{"formula": "ScTi2NiCu2Al3", "sg": "Amm2", "xc": "r2SCAN", "atomic volume [Å3/atom]": 15.0}
{"formula": "Hf2TiZn", "sg": "P4/mmm", "xc": "r2SCAN", "imaginary part of the dielectric constant due to interband transitions at 3 eV": 16, "imaginary part of the dielectric constant due to interband transitions at 5 eV": 8.0}
{"formula": "NdAuSb2", "sg": "P4/nmm", "xc": "r2SCAN+rVV10", "bulk modulus B [GPa]": 79}
{"formula": "Sc6MgAl2", "sg": "P42/mnm", "xc": "r2SCAN", "n(Sc 3d) per atom summed over filled states": 1.9, "occupied Sc 3d band center relative to the Fermi level [eV]": -0.98, "n(Al 3p) per atom summed over filled states": 2.9, "occupied Al 3p band center relative to the Fermi level [eV]": -1.91}